Calculated properties

| formula | symmetry | functional | density ρ [g/cm³] | average distance from each atom to its closest neighbor [Å] | a-axis length [Å] | lattice constant b [Å] | length of lattice vector c [Å] | mean nearest-neighbour (NN) distance of gold for a coordination number of 4 [Å] |
|---|---|---|---|---|---|---|---|---|
| HgAuCu4Sb2S8 | Amm2 | r2SCAN | 5.609 | 2.346 | 7.862 | 7.883 | 11.00 | 2.486 |